BaAs$_3$ in No. 12 was studied in r2SCAN, where its energy of formation equals -0.8 eV/atom.
Within r2SCAN+rVV10, BaSr$_3$Sb$_2$O in No. 107 is found to have a density of 4.96 g/cm³, an energy above competing phases of -1 meV/atom and a cohesive energy of 4.22 eV/atom.
Within r2SCAN+rVV10, a neutral Sn vacancy in PtSnS in No. 198 is found to have a change of the net moment by a vacancy of 0.01 μB.
Within r2SCAN, AlPt₂Tb in P6₃/mmc is found to have a shear modulus of 50 GPa and a Young's modulus of 134 GPa.
TaBSe in R-3m was studied in r2SCAN+D4, where its bulk modulus equals 72 GPa.
Within the study of adsorption in HSE06 (starting from r2SCAN's structures), the (100) surface of bismuth ferrite in No. 99 is found to have an adsorption energy of OH by HSE06 of 0.85 eV.
Within r2SCAN, Be15CdSn16P32 in P-4 is found to have a density of 4.02 g/cm³, an energy above competing phases of 12 meV/atom and a cohesive energy of 3.69 eV/atom.
CaMgZnP$_2$ in No. 156 was studied in r2SCAN, where its density equals 3.16 g/cm³, its energy above competing phases equals 0 meV/atom and its cohesive energy equals 3.41 eV/atom.
Sb$_2$(TeO$_3$)$_3$ in No. 14 was studied in r2SCAN, where its depth of the self-trapped hole's level equals 2.11 eV and its hole self-trapping energy equals 0.93 eV.
Within the study of a defect (r2SCAN+rVV10, against HSE06's band edges), Sb at the Se position in Ag$_2$SiSe$_3$ in No. 36 is found to have a defect's formation energy in mid-gap, under the growth that favours it of 0.87 eV.
Ti$_3$GeO$_8$ in No. 21 was studied in G₀W₀@r2SCAN, where its calculated band gap by G0W0 equals 4.19 eV.
Dilute-limit Co incorporation in Zr$_{48}$CoSi$_{15}$ in No. 1 was studied in r2SCAN, where its heat of solution of the dopant equals 0.06 eV, its heat of solution of the dopant at saturation equals 0.69 eV, its change of volume by one atom of the dopant equals -2.4 Å³ and its binding energy of the dopant with a vacancy equals 0.18 eV.